Relaxed structures from a DFT study of these cases:
- an O vacancy with added H near the interface of amorphous La2O3 on amorphous HfO2
- an O vacancy near the interface of amorphous La2O3 on amorphous HfO2

They can include metastable forms and reference structures, such as a clean host or a free molecule. Learned potentials proposed many of the starting structures, and made any amorphous part.

A periodic cell (HHf40La36O133, charge +1), relaxed in r2SCAN:
210
Lattice="11 0 0 0 11 0 0 0 24.8596" pbc="T T T"
La 1.982 9.148 0.099
La 1.23 4.689 0.301
O 4.427 6.148 0.293
Hf 9.68 7.105 0.349
O 8.281 2.156 0.362
O 0.597 7.34 0.874
La 7.608 10.543 0.905
O 0.723 10.81 0.884
La 4.372 1.932 1.1
O 8.871 8.514 1.444
O 0.325 3.018 1.506
La 7.585 4.342 1.459
O 5.912 8.556 1.583
O 9.491 5.63 1.735
O 2.904 8.532 2.073
O 6.01 0.583 2.266
O 3.739 3.786 2.379
La 4.04 5.995 2.845
La 0.759 0.78 2.977
O 3.25 0.823 3.146
O 6.383 5.708 3.07
La 4.564 9.774 3.232
La 0.814 7.953 3.347
O 9.492 0.133 3.428
La 7.715 7.695 3.395
O 8.151 3.447 3.533
La 10.605 4.257 3.668
O 1.587 5.856 3.789
La 7.564 1.211 4.017
La 3.447 2.766 4.541
O 9.737 7.827 4.472
O 6.617 9.382 4.525
O 1.111 10.016 4.499
O 0.962 2.566 4.559
O 3.866 8.201 5.013
O 4.276 4.939 5.056
O 5.76 2.237 5.292
La 6.608 4.489 5.266
La 9.879 10.061 5.695
O 10.003 4.341 5.861
O 7.338 6.606 5.906
O 8.484 0.899 6.21
La 2.656 10.457 6.247
La 2.63 6.393 6.335
O 0.715 7.677 6.502
La 5.699 8.224 6.54
La 9.648 6.542 6.601
O 2.79 1.921 6.762
La 0.437 2.618 6.919
O 5.093 10.445 7.155
O 0.576 10.876 7.205
La 6.581 1.222 7.435
O 1.621 4.556 7.681
O 9.143 8.809 7.682
O 6.454 3.553 7.935
O 4.365 5.793 7.934
O 3.094 8.665 7.883
La 3.881 3.479 8.245
La 0.659 8.849 8.541
O 9.509 5.967 8.915
O 5.961 8.03 9.101
O 0.324 2.426 9.412
La 7.422 5.109 9.364
La 4.378 9.947 9.398
O 4.452 1.37 9.535
O 7.411 0.214 9.569
La 8.06 8.872 9.702
La 0.517 4.97 9.913
La 3.912 6.611 9.991
O 1.647 7.087 10.013
O 2.098 10.335 10.013
La 9.677 0.905 10.274
O 2.875 4.042 10.367
O 10.25 9.598 10.422
O 8.884 3.457 10.594
La 2.123 1.468 10.665
O 5.968 4.09 11.133
La 6.107 1.747 11.291
H 8.164 3.564 11.253
O 7.715 6.154 11.589
O 3.91 8.569 11.554
La 1.306 8.88 11.792
O 8.373 1.3 12.207
O 0.136 1.234 12.252
O 3.844 1.611 12.347
O 10.799 7.069 12.348
O 7.702 9.633 12.326
O 0.925 4.606 12.432
O 4.423 5.878 12.352
La 3.178 3.903 12.791
Hf 6.418 5.2 12.794
La 9.885 3.152 13.015
La 8.684 7.72 13.073
Hf 4.242 7.696 13.323
O 2.089 10.687 13.258
O 6.059 0.832 13.613
O 2.23 7.491 13.586
Hf 8.092 0.027 13.672
O 6.243 7.244 13.667
Hf 0.748 6.173 13.822
Hf 3.913 0.378 14.012
O 9.926 9.873 14.14
Hf 0.504 0.502 14.234
O 4.435 9.436 14.41
O 5.324 4.392 14.463
O 9.63 1.465 14.598
O 1.264 2.317 14.619
O 10.611 4.579 14.748
O 7.918 5.855 14.76
O 2.416 5.012 14.872
O 4.179 2.045 15.046
Hf 6.287 2.494 14.956
O 10.33 7.238 15.021
O 7.664 8.992 15.417
O 4.464 7.049 15.466
O 7.507 0.797 15.682
Hf 6.572 7.137 15.724
O 2.685 10.888 15.88
O 8.052 3.362 16.025
Hf 1.142 3.738 16.017
Hf 4.163 4.875 16.114
Hf 9.363 5.438 16.131
Hf 9.723 8.906 16.076
O 10.995 10.993 16.247
O 5.106 0.03 16.428
Hf 3.957 9.086 16.39
Hf 9.303 1.42 16.725
O 5.443 3.054 16.869
O 2.923 3.425 16.881
O 0.393 5.662 16.891
O 8.662 7.188 17.019
Hf 6.825 10.274 17.018
Hf 3.771 1.531 17.171
O 10.688 2.899 17.165
O 5.956 5.587 17.182
O 2.24 8.358 17.174
O 5.762 8.463 17.19
O 8.823 10.406 17.437
O 3.351 6.018 17.615
Hf 1.464 10.319 17.578
O 10.862 8.893 17.753
Hf 7.109 3.676 17.863
O 1.866 1.362 18.047
O 8.771 4.876 18.041
O 7.875 1.817 18.192
O 3.509 10.297 18.244
Hf 1.432 6.604 18.294
O 10.103 1.036 19.049
O 1.428 4.488 18.989
Hf 4.838 6.243 18.954
O 6.259 10.308 18.97
O 4.63 1.676 19.125
Hf 0.585 2.613 19.165
Hf 8.895 6.495 19.206
O 8.49 8.478 19.228
Hf 9.855 9.991 19.327
O 6.851 6.496 19.621
O 0.931 10.309 19.578
O 10.867 6.928 19.654
O 4.464 4.546 19.823
O 7.045 3.426 19.865
Hf 4.481 10.774 19.938
O 2.722 6.627 20.073
O 4.787 7.933 20.07
Hf 6.693 8.608 20.142
Hf 8.439 1.845 20.343
O 9.95 3.268 20.307
O 1.73 2.59 20.834
Hf 5.268 2.831 20.78
Hf 2.438 4.662 20.813
O 8.501 10.743 20.78
O 3.163 9.633 21.149
O 10.35 9.088 21.245
O 9.069 5.837 21.283
O 5.755 9.944 21.397
O 0.651 5.185 21.498
Hf 1.233 9.923 21.485
O 4.133 1.042 21.644
O 6.717 1.663 21.623
Hf 3.623 7.627 21.842
O 7.57 7.926 21.797
Hf 10.831 7.002 21.939
O 3.739 3.49 22.015
Hf 10.116 4.016 22.272
O 6.13 4.22 22.302
O 9.094 2.174 22.405
O 1.549 8.097 22.434
Hf 7.364 5.927 22.504
Hf 8.579 9.546 22.534
O 2.994 5.826 22.582
O 1.092 0.423 22.688
O 5.387 6.667 22.683
Hf 2.493 1.997 22.808
Hf 5.006 10.693 23.118
O 0.656 3.11 23.357
O 8.405 4.375 23.427
O 9.712 8.062 23.374
Hf 7.265 2.547 23.484
Hf 4.519 4.754 23.609
O 4.12 8.802 23.643
O 10.62 5.726 23.661
O 6.706 9.417 23.831
O 9.088 10.72 23.963
O 3.372 0.56 24.118
O 6.065 0.968 24.193
O 3.085 3.371 24.364
O 7.427 6.607 24.452
La 10.49 1.419 24.572
Hf 5.695 7.731 24.652
O 5.859 3.612 24.766

A periodic cell (HHf40La36O133, net moment 1 μB), relaxed in r2SCAN:
210
Lattice="11 0 0 0 11 0 0 0 24.8596" pbc="T T T"
La 1.962 9.182 0.097
La 1.232 4.744 0.305
O 4.429 6.175 0.306
O 8.279 2.195 0.366
Hf 9.675 7.135 0.363
O 0.592 7.368 0.893
La 7.619 10.564 0.917
O 0.706 10.854 0.858
La 4.389 1.954 1.105
O 8.858 8.544 1.447
O 0.334 3.06 1.496
La 7.572 4.367 1.479
O 5.908 8.566 1.601
O 9.487 5.649 1.735
O 2.897 8.598 2.058
O 6.028 0.597 2.269
O 3.845 3.802 2.398
La 4.086 6.021 2.885
La 0.79 0.789 2.963
O 3.27 0.853 3.099
O 6.413 5.722 3.075
La 4.577 9.795 3.236
O 9.525 0.148 3.412
La 7.723 7.714 3.422
La 0.865 7.952 3.377
O 8.17 3.449 3.535
La 10.61 4.279 3.653
O 1.62 5.829 3.732
La 7.594 1.208 4.019
O 0.99 2.591 4.509
La 3.486 2.775 4.53
O 9.77 7.843 4.458
O 6.633 9.423 4.527
O 1.169 10.034 4.488
O 3.924 8.112 4.933
O 4.325 4.922 5.09
O 5.781 2.217 5.271
La 6.662 4.467 5.312
La 9.931 10.074 5.689
O 7.361 6.64 5.822
O 9.99 4.364 5.856
O 8.547 0.927 6.208
La 2.702 10.459 6.264
La 2.655 6.374 6.35
O 0.729 7.658 6.458
La 5.706 8.187 6.538
La 9.642 6.569 6.603
O 2.838 1.902 6.736
La 0.463 2.61 6.853
O 5.122 10.401 7.143
O 0.639 10.821 7.209
La 6.604 1.188 7.417
O 1.661 4.524 7.617
O 9.146 8.828 7.599
O 3.136 8.627 7.814
O 6.552 3.533 7.862
O 4.335 5.785 7.936
La 3.939 3.475 8.214
La 0.712 8.777 8.536
O 9.599 6.144 8.967
O 5.989 8.025 9.131
O 0.421 2.332 9.214
La 4.453 9.86 9.405
O 7.42 0.169 9.496
O 4.461 1.34 9.473
La 7.727 4.823 9.502
La 8.143 8.887 9.643
La 0.533 4.884 9.877
O 1.709 7.009 10.014
O 2.187 10.198 9.986
La 3.969 6.486 10.05
La 9.65 1.011 10.178
O 2.821 3.912 10.346
O 10.305 9.664 10.345
La 2.12 1.387 10.454
O 9.21 3.423 10.46
O 5.853 4.189 10.875
La 5.962 1.774 11.318
O 3.943 8.448 11.578
La 1.309 8.844 11.774
O 7.97 5.587 11.973
O 8.257 1.3 12.116
O 0.096 1.351 12.146
O 3.701 1.428 12.282
O 7.683 9.526 12.292
O 0.828 4.662 12.392
O 10.738 7.14 12.368
O 4.249 5.724 12.5
Hf 6.217 4.979 12.689
La 9.496 3.369 12.817
La 2.95 3.692 12.801
La 8.589 7.601 13.126
O 1.957 10.602 13.332
Hf 4.193 7.616 13.366
Hf 8.018 0.005 13.567
O 5.967 0.707 13.568
O 2.179 7.486 13.61
O 6.198 7.118 13.666
Hf 0.696 6.178 13.792
Hf 3.794 0.341 14.009
Hf 0.343 0.609 14.048
O 9.813 9.921 14.123
O 4.365 9.408 14.426
O 9.553 1.589 14.484
O 1.354 2.279 14.567
O 10.576 4.575 14.73
O 5.722 4.582 14.801
Hf 6.21 2.387 14.891
O 2.443 4.97 14.864
O 4.138 2.106 14.959
O 7.888 5.862 15.026
O 10.29 7.254 15.018
H 6.661 4.886 15.058
O 4.407 7.053 15.516
O 7.631 8.914 15.484
O 7.496 0.733 15.595
Hf 6.474 7.152 15.767
Hf 1.106 3.688 15.934
O 2.729 10.917 15.931
O 8.025 3.295 16.024
Hf 9.715 8.957 16.062
O 10.974 0.076 16.166
Hf 4.087 4.886 16.198
Hf 9.456 5.482 16.225
O 5.129 0.099 16.442
Hf 3.921 9.127 16.426
Hf 9.256 1.467 16.596
O 5.376 3.044 16.883
O 2.856 3.428 16.909
O 0.474 5.673 16.869
Hf 6.822 10.288 17.033
O 10.66 2.928 17.148
O 8.852 7.233 17.148
Hf 3.758 1.551 17.192
O 2.228 8.383 17.212
O 5.721 8.489 17.228
O 5.924 5.614 17.269
O 8.819 10.463 17.418
Hf 1.427 10.391 17.547
O 3.35 6.012 17.663
O 10.852 8.999 17.731
Hf 7.089 3.642 17.825
O 1.829 1.392 18.061
O 8.725 4.893 18.062
O 7.889 1.805 18.168
Hf 1.429 6.624 18.329
O 3.491 10.346 18.259
O 1.407 4.545 19.029
Hf 4.853 6.271 19.009
O 6.24 10.343 18.982
O 4.594 1.705 19.147
O 10.115 1.07 19.171
Hf 0.56 2.664 19.172
Hf 8.881 6.545 19.204
O 8.469 8.533 19.252
Hf 9.85 10.034 19.333
O 0.937 10.312 19.571
O 6.848 6.541 19.686
O 10.857 6.982 19.65
O 7.019 3.417 19.837
O 4.448 4.577 19.861
Hf 4.464 10.805 19.953
O 2.725 6.663 20.096
O 4.783 7.983 20.095
Hf 6.689 8.663 20.181
Hf 8.437 1.876 20.347
O 9.925 3.343 20.303
O 1.713 2.633 20.838
Hf 5.26 2.856 20.797
Hf 2.428 4.696 20.841
O 8.463 10.764 20.792
O 3.158 9.671 21.176
O 9.072 5.889 21.309
O 10.338 9.135 21.254
O 5.745 9.993 21.42
O 0.644 5.241 21.515
Hf 1.225 9.964 21.482
O 6.711 1.698 21.64
O 4.123 1.079 21.66
O 7.568 7.972 21.833
Hf 3.612 7.664 21.863
O 3.728 3.52 22.035
Hf 10.815 7.049 21.956
Hf 10.108 4.062 22.27
O 6.122 4.256 22.295
O 9.098 2.211 22.399
O 1.54 8.138 22.438
Hf 7.355 5.962 22.503
Hf 8.582 9.592 22.547
O 2.982 5.861 22.609
O 1.08 0.469 22.681
O 5.376 6.7 22.689
Hf 2.483 2.032 22.823
Hf 4.995 10.727 23.139
O 0.657 3.16 23.356
O 8.398 4.408 23.422
O 9.73 8.124 23.402
Hf 7.264 2.58 23.49
Hf 4.517 4.785 23.623
O 10.607 5.771 23.675
O 4.112 8.831 23.66
O 6.694 9.454 23.853
O 9.072 10.782 23.966
O 3.356 0.591 24.125
O 6.058 1.004 24.203
O 3.083 3.406 24.386
O 7.424 6.641 24.452
La 10.484 1.475 24.575
Hf 5.692 7.76 24.665
O 5.866 3.646 24.757

A periodic cell (HHf40La36O133, net moment 1 μB), relaxed in r2SCAN:
210
Lattice="11 0 0 0 11 0 0 0 24.8596" pbc="T T T"
La 1.968 9.165 0.099
La 1.233 4.719 0.288
O 4.429 6.153 0.306
O 8.276 2.168 0.364
Hf 9.676 7.117 0.355
O 0.59 7.356 0.891
La 7.605 10.552 0.899
O 0.715 10.833 0.877
La 4.383 1.935 1.103
O 8.856 8.528 1.44
O 0.337 3.041 1.503
La 7.572 4.347 1.475
O 5.907 8.554 1.593
O 9.475 5.642 1.738
O 2.9 8.571 2.069
O 6.019 0.579 2.268
O 3.832 3.783 2.405
La 4.072 6.002 2.876
La 0.78 0.781 2.979
O 3.265 0.837 3.128
O 6.409 5.723 3.088
La 4.572 9.779 3.237
O 9.521 0.137 3.441
La 7.733 7.703 3.402
La 0.862 7.95 3.385
O 8.163 3.435 3.533
La 10.615 4.258 3.653
O 1.613 5.832 3.752
La 7.577 1.197 4.025
O 0.979 2.574 4.546
La 3.471 2.768 4.546
O 9.761 7.835 4.467
O 6.637 9.393 4.528
O 1.158 10.031 4.508
O 3.906 8.144 4.971
O 4.302 4.929 5.087
O 5.769 2.21 5.282
La 6.641 4.466 5.303
La 9.913 10.072 5.707
O 10.012 4.347 5.85
O 7.362 6.598 5.938
O 8.508 0.903 6.215
La 2.689 10.473 6.274
La 2.674 6.387 6.37
O 0.758 7.68 6.467
La 5.717 8.216 6.545
La 9.684 6.551 6.599
O 2.807 1.917 6.77
La 0.447 2.635 6.908
O 5.121 10.431 7.16
O 0.615 10.867 7.219
La 6.601 1.216 7.452
O 1.645 4.554 7.668
O 9.192 8.81 7.659
O 6.511 3.58 7.83
O 3.144 8.643 7.86
O 4.399 5.777 7.963
La 3.915 3.472 8.252
La 0.701 8.828 8.539
O 9.55 6.035 8.921
O 6.013 7.993 9.1
La 7.411 5.168 9.302
O 0.288 2.423 9.355
La 4.434 9.913 9.425
O 7.441 0.159 9.523
O 4.482 1.362 9.493
La 8.117 8.852 9.7
La 0.501 4.955 9.931
La 3.925 6.539 10.042
O 1.668 7.049 10.004
O 2.16 10.283 9.999
La 9.643 0.924 10.26
O 2.851 3.939 10.368
O 10.295 9.627 10.386
La 2.11 1.462 10.563
O 8.926 3.488 10.555
O 5.969 4.171 10.91
H 8.188 3.629 11.187
La 6.035 1.825 11.34
O 7.709 6.098 11.606
O 3.929 8.5 11.559
La 1.306 8.867 11.789
O 0.135 1.245 12.229
O 8.334 1.308 12.18
O 3.748 1.467 12.3
O 10.776 7.071 12.338
O 7.722 9.602 12.307
O 0.895 4.595 12.427
O 4.341 5.787 12.39
Hf 6.335 5.117 12.722
La 3.141 3.768 12.898
La 9.841 3.174 13
La 8.639 7.668 13.093
Hf 4.218 7.639 13.343
O 2.038 10.603 13.317
Hf 8.059 0.028 13.643
O 6.026 0.768 13.585
O 2.205 7.479 13.583
O 6.209 7.186 13.663
Hf 0.731 6.161 13.807
Hf 3.89 0.337 14.003
Hf 0.465 0.502 14.203
O 9.891 9.882 14.154
O 4.406 9.397 14.411
O 9.604 1.479 14.563
O 1.265 2.312 14.605
O 5.418 4.53 14.602
Hf 6.23 2.54 14.848
O 10.604 4.571 14.755
O 7.949 5.894 14.827
O 2.396 5.008 14.889
O 4.141 2.071 14.969
O 10.346 7.24 15.025
O 7.646 8.941 15.439
O 4.423 7.045 15.49
O 7.489 0.789 15.651
Hf 6.53 7.088 15.72
O 2.694 10.901 15.898
O 8.084 3.372 16.02
Hf 1.126 3.723 16.012
Hf 4.142 4.887 16.14
Hf 9.712 8.89 16.074
O 10.992 0.036 16.239
Hf 9.372 5.42 16.165
O 5.097 0.03 16.408
Hf 3.945 9.076 16.399
Hf 9.277 1.428 16.678
O 5.418 3.032 16.842
O 2.906 3.413 16.882
O 0.4 5.652 16.91
Hf 6.819 10.268 16.994
O 8.727 7.184 17.074
Hf 3.77 1.532 17.155
O 10.677 2.897 17.174
O 5.943 5.585 17.236
O 2.222 8.362 17.181
O 5.748 8.45 17.19
O 8.814 10.421 17.427
Hf 1.455 10.338 17.569
O 3.348 6.031 17.653
O 10.852 8.928 17.75
Hf 7.095 3.644 17.821
O 1.865 1.368 18.062
O 8.74 4.869 18.064
O 7.88 1.806 18.182
O 3.503 10.294 18.248
Hf 1.429 6.607 18.305
O 1.425 4.495 19.009
Hf 4.849 6.247 18.978
O 6.245 10.309 18.956
O 10.102 1.046 19.101
O 4.618 1.681 19.123
Hf 0.577 2.618 19.171
Hf 8.887 6.509 19.195
O 8.482 8.496 19.24
Hf 9.849 10.005 19.324
O 0.931 10.309 19.577
O 6.853 6.513 19.664
O 10.859 6.944 19.66
O 7.021 3.417 19.84
O 4.446 4.556 19.846
Hf 4.474 10.782 19.931
O 2.706 6.641 20.104
O 4.782 7.946 20.083
Hf 6.69 8.629 20.151
Hf 8.432 1.859 20.335
O 9.938 3.293 20.309
O 1.72 2.599 20.846
Hf 5.26 2.836 20.778
Hf 2.429 4.669 20.829
O 8.48 10.75 20.781
O 10.342 9.107 21.248
O 3.161 9.645 21.164
O 9.068 5.855 21.298
O 5.752 9.966 21.398
O 0.643 5.202 21.51
Hf 1.229 9.938 21.484
O 4.125 1.054 21.646
O 6.712 1.68 21.627
Hf 3.608 7.634 21.848
O 7.563 7.948 21.814
Hf 10.819 7.018 21.939
O 3.734 3.498 22.028
Hf 10.106 4.032 22.271
O 6.125 4.232 22.297
O 9.091 2.187 22.406
O 1.539 8.114 22.44
Hf 7.356 5.942 22.498
Hf 8.58 9.563 22.532
O 2.979 5.834 22.61
O 1.085 0.437 22.69
O 5.374 6.675 22.687
Hf 2.488 2.007 22.815
Hf 4.997 10.701 23.119
O 0.654 3.128 23.359
O 8.398 4.388 23.426
O 9.716 8.083 23.383
Hf 7.261 2.562 23.482
Hf 4.518 4.764 23.614
O 10.613 5.742 23.672
O 4.112 8.811 23.652
O 6.694 9.432 23.839
O 9.084 10.741 23.962
O 3.364 0.567 24.12
O 6.058 0.981 24.191
O 3.084 3.381 24.38
O 7.42 6.621 24.448
La 10.484 1.443 24.576
Hf 5.688 7.739 24.657
O 5.861 3.623 24.763

A periodic cell (HHf40La36O133, net moment 1 μB), relaxed in r2SCAN:
210
Lattice="11 0 0 0 11 0 0 0 24.8596" pbc="T T T"
La 1.977 9.163 0.098
La 1.227 4.712 0.314
O 4.429 6.162 0.303
O 8.275 2.176 0.366
Hf 9.678 7.119 0.355
O 0.595 7.357 0.882
La 7.617 10.544 0.915
O 0.717 10.831 0.86
La 4.381 1.937 1.096
O 0.321 3.035 1.506
La 7.587 4.354 1.46
O 8.863 8.521 1.452
O 5.912 8.556 1.595
O 9.501 5.635 1.734
O 2.905 8.554 2.065
O 6.017 0.579 2.262
O 3.775 3.789 2.377
La 4.064 5.999 2.862
La 0.773 0.774 2.96
O 3.258 0.826 3.101
O 6.397 5.702 3.064
La 4.575 9.776 3.236
O 9.504 0.124 3.386
La 7.715 7.693 3.416
La 0.837 7.936 3.353
O 8.171 3.449 3.532
La 10.6 4.261 3.679
O 1.599 5.827 3.756
La 7.588 1.208 3.999
O 0.969 2.568 4.524
La 3.467 2.753 4.521
O 9.755 7.812 4.466
O 6.628 9.394 4.53
O 1.138 10.007 4.474
O 3.896 8.135 4.971
O 4.301 4.911 5.061
O 5.769 2.206 5.249
La 6.631 4.458 5.283
La 9.907 10.054 5.678
O 7.348 6.608 5.846
O 9.987 4.34 5.892
O 8.538 0.913 6.18
La 2.687 10.42 6.246
La 2.644 6.357 6.34
O 0.721 7.643 6.481
La 9.637 6.557 6.612
La 5.698 8.178 6.554
O 2.823 1.874 6.721
La 0.464 2.563 6.878
O 5.095 10.398 7.138
O 0.612 10.811 7.187
La 6.603 1.15 7.404
O 1.667 4.496 7.636
O 9.123 8.815 7.605
O 3.108 8.631 7.842
O 6.525 3.481 7.855
O 4.349 5.767 7.917
La 3.9 3.439 8.216
La 0.698 8.785 8.538
O 9.589 6.153 8.991
O 5.965 8.055 9.113
O 0.443 2.31 9.264
La 7.72 4.771 9.383
La 4.42 9.902 9.414
O 7.487 0.184 9.474
O 4.471 1.353 9.512
La 8.132 8.851 9.654
La 0.561 4.873 9.894
La 3.987 6.511 10.021
O 1.707 7.029 10.03
O 2.15 10.243 10.007
La 9.658 0.984 10.213
O 2.897 3.936 10.367
O 10.279 9.644 10.371
O 9.289 3.564 10.533
La 2.123 1.41 10.598
O 6.075 4.257 10.986
La 6.004 1.875 11.348
H 8.941 5.877 11.506
O 3.936 8.487 11.553
O 8.004 6.005 11.724
La 1.307 8.833 11.76
O 8.281 1.387 12.128
O 0.082 1.293 12.208
O 3.755 1.502 12.329
O 7.681 9.679 12.321
O 0.897 4.635 12.41
O 4.369 5.776 12.426
O 10.676 7.067 12.354
Hf 6.339 5.09 12.842
La 9.69 3.271 12.876
La 3.107 3.794 12.885
La 8.639 7.854 13.226
Hf 4.213 7.645 13.334
O 2.005 10.637 13.29
O 2.191 7.465 13.549
Hf 8.034 0.134 13.622
O 6.01 0.82 13.595
O 6.231 7.189 13.625
Hf 0.697 6.169 13.797
Hf 3.852 0.36 14.023
Hf 0.411 0.562 14.139
O 9.83 9.928 14.155
O 4.384 9.415 14.4
O 9.573 1.544 14.531
O 1.304 2.304 14.595
O 5.424 4.565 14.653
O 10.582 4.587 14.737
O 7.941 5.91 14.839
Hf 6.215 2.554 14.885
O 2.385 5.021 14.894
O 4.135 2.095 14.994
O 10.351 7.297 15.044
O 4.422 7.063 15.475
O 7.64 8.922 15.477
O 7.481 0.797 15.652
Hf 6.504 7.084 15.736
O 2.7 10.913 15.907
O 8.056 3.374 16.038
Hf 1.106 3.72 15.976
Hf 9.722 8.943 16.113
O 10.973 0.038 16.212
Hf 4.111 4.892 16.166
Hf 9.379 5.444 16.175
O 5.097 0.045 16.417
Hf 3.932 9.095 16.398
Hf 9.258 1.457 16.661
O 5.393 3.064 16.877
O 2.87 3.426 16.895
O 0.397 5.663 16.904
Hf 6.811 10.271 17.002
O 8.759 7.199 17.1
Hf 3.76 1.55 17.168
O 10.667 2.912 17.165
O 5.934 5.609 17.246
O 2.21 8.382 17.172
O 5.73 8.457 17.197
O 8.805 10.449 17.439
Hf 1.446 10.363 17.566
O 3.346 6.058 17.654
Hf 7.086 3.667 17.841
O 10.852 8.958 17.776
O 1.851 1.381 18.063
O 8.736 4.883 18.067
O 7.883 1.829 18.188
Hf 1.42 6.612 18.31
O 3.494 10.309 18.253
O 1.419 4.524 19.016
Hf 4.844 6.27 18.99
O 6.241 10.32 18.96
O 10.104 1.066 19.122
O 4.612 1.691 19.13
Hf 0.571 2.644 19.17
Hf 8.887 6.527 19.199
O 8.483 8.516 19.247
Hf 9.848 10.03 19.345
O 0.935 10.33 19.585
O 6.85 6.53 19.665
O 10.86 6.959 19.664
O 4.448 4.569 19.845
O 7.023 3.433 19.854
Hf 4.47 10.791 19.937
O 2.714 6.655 20.103
O 4.783 7.968 20.091
Hf 6.692 8.644 20.16
Hf 8.434 1.876 20.343
O 9.937 3.316 20.312
O 1.718 2.618 20.841
Hf 5.258 2.847 20.784
Hf 2.431 4.686 20.834
O 8.474 10.764 20.793
O 3.164 9.659 21.175
O 9.068 5.867 21.304
O 10.342 9.123 21.256
O 5.755 9.983 21.403
O 0.645 5.217 21.514
Hf 1.23 9.951 21.488
O 4.124 1.066 21.648
O 6.71 1.69 21.631
O 7.564 7.956 21.819
Hf 10.819 7.029 21.947
Hf 3.611 7.647 21.855
O 3.732 3.51 22.027
Hf 10.109 4.046 22.278
O 6.123 4.241 22.302
O 9.092 2.198 22.407
O 1.541 8.123 22.443
Hf 7.356 5.949 22.502
Hf 8.576 9.573 22.542
O 2.983 5.846 22.608
O 1.081 0.454 22.686
O 5.378 6.685 22.688
Hf 2.485 2.019 22.814
Hf 4.997 10.711 23.123
O 0.653 3.139 23.362
O 8.396 4.396 23.432
O 9.717 8.095 23.389
Hf 7.259 2.567 23.485
Hf 4.515 4.771 23.618
O 10.612 5.75 23.673
O 4.117 8.819 23.655
O 6.698 9.437 23.844
O 9.079 10.75 23.97
O 3.362 0.576 24.118
O 6.059 0.988 24.193
O 3.082 3.387 24.375
O 7.424 6.626 24.453
La 10.482 1.45 24.573
Hf 5.692 7.746 24.659
O 5.86 3.63 24.765
